ZrCp(NMe2)3 adsorbed on amorphous InGaZnO4 with 6.9 OH per nm² (coverage 0.86 per nm², reacted: ZrC11H24N3 (with H from the surface, on Ga and O)) was studied in HSE06-D3//r2SCAN+rVV10 (remark: not checked against measurements; one small patch, and a learned potential made the glass; the surface is metastable, as it has a lower form; other products may be lower), where its reactive chemisorption energy, gas-phase reference (negative = exothermic) equals -2.42 eV.

Within transition-state theory on r2SCAN+rVV10, (cyclopentadienyl)tris(dimethylamido)hafnium adsorbed on a full inhibitor layer of butanoic acid (bound by nPrCOOH + OH* → C4H7O2* + H2O; 3.4 per nm²) on amorphous SiO2 with 4.1 OH per nm² (1.45 nm² cell, gas at 10 Pa) (remark: not checked against measurements; one patch of a glass that a learned potential made; the slab has a lower form; with estimated vibrations) is found to have a base-10 logarithm of the equilibrium fractional coverage of the intact adsorbate at 250 °C, without reactions of -8.0.